First-principles data

Calculations on SrBiFeZrO6 in R3, no. 146 with B1WC (remark: not the ground state) yield a net magnetic moment μ of 0.50 μ_B/atom.

Calculations on FePt3Zn2 in P4/mmm, no. 123 with r2SCAN yield a net magnetic moment μ of 0.63 μ_B/atom.

With r2SCAN, we obtain for Ru3Co2 in I4/mmm, no. 139 (+2.4% [001] uniaxial strain) (remark: doubtful: it relaxed to a cell whose proportions differ from the given one's by over 8%) a net magnetic moment μ of 1.02 μ_B/atom.

Calculations on Fe7Co3PdNi3 in P4mm with r2SCAN (remark: doubtful: it relaxed to a cell whose proportions differ from the given one's by over 8%) yield a net magnetic moment μ of 2.08 μ_B/atom.

Calculations on CoPtAs in F-43m, no. 216 (same cell size and shape as CoNiAs) with PBEsol yield a net magnetic moment μ of 0.00 μ_B/atom.

With r2SCAN, we obtain for Sc4ZrFe5 in P4/mmm, no. 123 (P = 6 GPa) (remark: doubtful: the run may have ended in a false, metastable or unconverged electronic or spin state) a net magnetic moment μ of 0.40 μ_B/atom.

Calculations on Ta4FeCu3 in Pmmm, no. 47 (same cell size and shape as Hf4FeCu3) with r2SCAN yield a net magnetic moment μ of 0.18 μ_B/atom.

With HSE06, we obtain for CrRh2Sn in Fm-3m, no. 225 a net magnetic moment μ of 1.05 μ_B/atom.